Calculated properties

r²SCAN+rVV10 gives wurtzite-type AlN with indium substituted on 12.5% and lanthanum on 12.5% of the cation sites (zero stress, single Al36In6La6N48 SQS, homogeneous polarization switching via the nonpolar h-BN-like phase) (remark: this method missed its lab check; real films switch at far lower fields) an intrinsic coercive field from the path's steepest slope (forward) of 31.7 MV/cm and an intrinsic coercive field from the path's steepest slope (backward) of 30.7 MV/cm. r²SCAN+rVV10 predicts that wurtzite AlN with Ca on 8.33% of the cation sites and Ti on 8.33% of the cation sites ((0001) film at +3% biaxial strain, one quasi-random Al40Ca4Ti4N48 cell, uniform polarization reversal through the layered hexagonal structure) (remark: this method missed its lab check; real films switch at far lower fields) has an intrinsic coercive field from the path's steepest slope (forward) of 19.1 MV/cm and an intrinsic coercive field from the path's steepest slope (backward) of 17.7 MV/cm. r²SCAN+rVV10 predicts that polar orthorhombic (Pca21) HfO2 with Sc on 6.25% of the cation sites and compensating vacancies on 1.56% of the O sites ((111) film at +1% biaxial strain, one quasi-random Hf30Sc2O63 cell, uniform polarization reversal with the polar and spacer layers swapping roles) (remark: this method missed its lab check; another path to the same state is lower; real films switch at far lower fields) has an intrinsic coercive field from the path's steepest slope (forward) of 17.5 MV/cm and an intrinsic coercive field from the path's steepest slope (backward) of 16.0 MV/cm. r²SCAN+rVV10 gives polar Pca2₁ Hf0.5Zr0.5O2 with cation-site fractions of 6.25% Ge and 6.25% Ti (unstressed, a single quasi-random Hf14Zr14Ge2Ti2O64 supercell, uniform P reversal in which polar and spacer layers trade places) (remark: this method missed its lab check; another path to the same state is lower; real films switch at far lower fields) an intrinsic coercive field from the path's steepest slope (forward) of 7.6 MV/cm and an intrinsic coercive field from the path's steepest slope (backward) of 8.2 MV/cm. r2SCAN meta-GGA predicts that wurtzite-type ZnO containing Sc at 8.33% of cation sites and charge-balancing cation vacancies at 4.17% of cation sites (zero stress, single Zn42Sc4O48 SQS, homogeneous polarization switching via the nonpolar h-BN-like phase) (remark: the same calculation in r2SCAN+rVV10 missed its lab check; real films switch at far lower fields) has an intrinsic coercive field from the path's steepest slope (forward) of 11.1 MV/cm and an intrinsic coercive field from the path's steepest slope (backward) of 11.1 MV/cm. r²SCAN+rVV10 gives wurtzite-type ZnO containing Ga at 4.17% of cation sites and charge-balancing cation vacancies at 2.08% of cation sites (zero stress, single Zn45Ga2O48 SQS, homogeneous polarization switching via the nonpolar h-BN-like phase) (remark: this method missed its lab check; real films switch at far lower fields) an intrinsic coercive field from the path's steepest slope (forward) of 16.6 MV/cm and an intrinsic coercive field from the path's steepest slope (backward) of 14.9 MV/cm. DFT-LDA gives wurtzite AlN with Mg and Zr substituting for 12.5% and 12.5% of all cations, respectively, and confined to every second (0001) plane (stress-free Al36Mg6Zr6N48 supercell, coherent polarization reversal via the layered hexagonal structure) (remark: the same calculation in r2SCAN+rVV10 missed its lab check; real films switch at far lower fields) an intrinsic coercive field from the path's steepest slope (forward) of 19.0 MV/cm and an intrinsic coercive field from the path's steepest slope (backward) of 19.0 MV/cm. DFT (PBEsol) gives Pca2₁ Hf0.75Zr0.25O2 with 12.5% Ga on cation sites, compensated by vacancies on 3.12% of O sites (no applied stress, one quasirandom Hf21Zr7Ga4O62 supercell, single-domain homogeneous reversal, Pbcm-mediated, O crossing from one side of the cation planes to the other) (remark: the same calculation in r2SCAN+rVV10 missed its lab check; includes an atom's hop to another site; real films switch at far lower fields) an intrinsic coercive field from the path's steepest slope (forward) of 17.3 MV/cm and an intrinsic coercive field from the path's steepest slope (backward) of 14.1 MV/cm. r²SCAN+rVV10 predicts that polar orthorhombic (Pca21) ZrO2 with Mg on 3.12% of the cation sites and Nb on 6.25% of the cation sites (stress-free, one quasi-random Zr29Nb2MgO64 cell, uniform polarization reversal with oxygen crossing the cation planes, through Pbcm) (remark: this method missed its lab check; real films switch at far lower fields) has an intrinsic coercive field from the path's steepest slope (forward) of 13.2 MV/cm and an intrinsic coercive field from the path's steepest slope (backward) of 13.3 MV/cm. r²SCAN+rVV10 predicts that Pca2₁ ZrO2 with 12.5% Y on cation sites, compensated by vacancies on 3.12% of O sites ((001) thin film, in-plane biaxial strain +2%, one Zr28Y4O62 quasirandom supercell, homogeneous ferroelectric switching along the polar/spacer layer-exchange path) (remark: this method missed its lab check; a more distorted form of the stress-free polar phase is lower; real films switch at far lower fields) has an intrinsic coercive field from the path's steepest slope (forward) of 4.8 MV/cm and an intrinsic coercive field from the path's steepest slope (backward) of 3.5 MV/cm. DFT-LDA predicts that Pca2₁ HfO2 with 6.25% Y on cation sites, compensated by vacancies on 1.56% of O sites ((001) thin film, in-plane biaxial strain -3%, one Hf30Y2O63 quasirandom supercell, homogeneous ferroelectric switching along the polar/spacer layer-exchange path) (remark: the same calculation in r2SCAN+rVV10 missed its lab check; real films switch at far lower fields) has an intrinsic coercive field from the path's steepest slope (forward) of 13.2 MV/cm and an intrinsic coercive field from the path's steepest slope (backward) of 10.2 MV/cm. r²SCAN+rVV10 gives polar orthorhombic (Pca21) HfO2 with Mg on 6.25% of the cation sites and compensating vacancies on 3.12% of the O sites ((111) film at +2% biaxial strain, one quasi-random Hf30Mg2O62 cell, uniform polarization reversal with oxygen crossing the cation planes, through Pbcm) (remark: this method missed its lab check; real films switch at far lower fields) an intrinsic coercive field from the path's steepest slope (forward) of 22.9 MV/cm and an intrinsic coercive field from the path's steepest slope (backward) of 17.0 MV/cm. r²SCAN+rVV10 gives polar Pca2₁ HfO2 with cation-site fractions of 3.12% Ba and 6.25% Nb (no applied stress, one quasirandom Hf29Nb2BaO64 supercell, single-domain homogeneous reversal, Pbcm-mediated, O crossing from one side of the cation planes to the other) (remark: this method missed its lab check; real films switch at far lower fields) an intrinsic coercive field from the path's steepest slope (forward) of 16.9 MV/cm and an intrinsic coercive field from the path's steepest slope (backward) of 18.0 MV/cm. DFT (PBEsol) predicts that polar orthorhombic (Pca21) Hf0.25Zr0.75O2 with Sc on 6.25% of the cation sites and compensating vacancies on 1.56% of the O sites (stress-free, one quasi-random Zr23Hf7Sc2O63 cell, uniform polarization reversal with the polar and spacer layers swapping roles) (remark: the same calculation in r2SCAN+rVV10 missed its lab check; real films switch at far lower fields) has an intrinsic coercive field from the path's steepest slope (forward) of 9.7 MV/cm and an intrinsic coercive field from the path's steepest slope (backward) of 8.6 MV/cm. DFT (PBEsol) predicts that Pca2₁ ZrO2 with 6.25% In on cation sites, compensated by vacancies on 1.56% of O sites ((111) thin film, in-plane biaxial strain +2%, one Zr30In2O63 quasirandom supercell, homogeneous ferroelectric switching along the polar/spacer layer-exchange path) (remark: the same calculation in r2SCAN+rVV10 missed its lab check; real films switch at far lower fields) has an intrinsic coercive field from the path's steepest slope (forward) of 6.0 MV/cm and an intrinsic coercive field from the path's steepest slope (backward) of 6.2 MV/cm. r²SCAN+rVV10 gives wurtzite-type GaN with zinc substituted on 8.33% and silicon on 8.33% of the cation sites ((0001)-oriented film at +2% epitaxial strain, biaxial, one Ga40Zn4Si4N48 special quasirandom structure, uniform switching through the hexagonal layered (h-BN-type) phase) (remark: this method missed its lab check; real films switch at far lower fields) an intrinsic coercive field from the path's steepest slope (forward) of 37.5 MV/cm and an intrinsic coercive field from the path's steepest slope (backward) of 37.1 MV/cm. r2SCAN meta-GGA gives wurtzite-type GaN with zinc substituted on 8.33% and tin on 8.33% of the cation sites (zero stress, single Ga40Zn4Sn4N48 SQS, homogeneous polarization switching via the nonpolar h-BN-like phase) (remark: the same calculation in r2SCAN+rVV10 missed its lab check; real films switch at far lower fields) an intrinsic coercive field from the path's steepest slope (forward) of 33.8 MV/cm and an intrinsic coercive field from the path's steepest slope (backward) of 33.3 MV/cm. r2SCAN meta-GGA predicts that wurtzite-type ZnO with sodium substituted on 8.33% and gallium on 8.33% of the cation sites (zero stress, single Zn40Na4Ga4O48 SQS, homogeneous polarization switching via the nonpolar h-BN-like phase) (remark: the same calculation in r2SCAN+rVV10 missed its lab check; real films switch at far lower fields) has an intrinsic coercive field from the path's steepest slope (forward) of 16.1 MV/cm and an intrinsic coercive field from the path's steepest slope (backward) of 15.5 MV/cm. r2SCAN meta-GGA predicts that wurtzite-type GaN with zinc substituted on 16.7% and titanium on 16.7% of the cation sites ((0001)-oriented film at +2% epitaxial strain, biaxial, one Ga32Zn8Ti8N48 special quasirandom structure, uniform switching through the hexagonal layered (h-BN-type) phase) (remark: the same calculation in r2SCAN+rVV10 missed its lab check; real films switch at far lower fields) has an intrinsic coercive field from the path's steepest slope (forward) of 25.3 MV/cm and an intrinsic coercive field from the path's steepest slope (backward) of 25.0 MV/cm. r²SCAN+rVV10 predicts that polar Pca2₁ HfO2 with cation-site fractions of 6.25% Sc and 6.25% P (no applied stress, one quasirandom Hf28Sc2P2O64 supercell, single-domain homogeneous reversal, Pbcm-mediated, O crossing from one side of the cation planes to the other) (remark: this method missed its lab check; real films switch at far lower fields) has an intrinsic coercive field from the path's steepest slope (forward) of 34.3 MV/cm and an intrinsic coercive field from the path's steepest slope (backward) of 42.4 MV/cm. r²SCAN+rVV10 gives polar orthorhombic (space group No. 29) Hf0.5Zr0.5O2 co-substituted with Al (3.12% of cation sites) and Gd (3.12% of cation sites) plus compensating O-site vacancies (1.56% of O sites) (unstressed, a single quasi-random Hf15Zr15AlGdO63 supercell, uniform P reversal in which polar and spacer layers trade places) (remark: this method missed its lab check; another path to the same state is lower; real films switch at far lower fields) an intrinsic coercive field from the path's steepest slope (forward) of 15.4 MV/cm and an intrinsic coercive field from the path's steepest slope (backward) of 9.9 MV/cm. DFT-LDA gives ZrO2 (Pca2₁) (biaxial strain +2% in the (101) film plane, domain-wall-free switching along the path that swaps polar and spacer layers) (remark: the same calculation in r2SCAN+rVV10 missed its lab check; real films switch at far lower fields) an intrinsic coercive field from the path's steepest slope (forward) of 7.9 MV/cm and an intrinsic coercive field from the path's steepest slope (backward) of 7.8 MV/cm. DFT (PBEsol) predicts that Sn-doped polar orthorhombic ZrO2 (Pca2₁) with Sn on 6.25% of cation sites ((111) film, 0% biaxial strain, Zr30Sn2O64 SQS cell, homogeneous polarization switching via Pbcm with O crossing the cation planes) (remark: the same calculation in r2SCAN+rVV10 missed its lab check; real films switch at far lower fields) has an intrinsic coercive field from the path's steepest slope (forward) of 13.9 MV/cm and an intrinsic coercive field from the path's steepest slope (backward) of 14.3 MV/cm. r2SCAN meta-GGA gives Pca2₁ HfO2 with 3.12% Be on cation sites, compensated by vacancies on 1.56% of O sites (-2% biaxially strained (001) film, disorder represented by a single Hf31BeO63 SQS, concerted polarization flip along the tetragonal pathway) (remark: the same calculation in r2SCAN+rVV10 missed its lab check; the tetragonal structure is distorted; real films switch at far lower fields) an intrinsic coercive field from the path's steepest slope (forward) of 15.3 MV/cm and an intrinsic coercive field from the path's steepest slope (backward) of 13.8 MV/cm.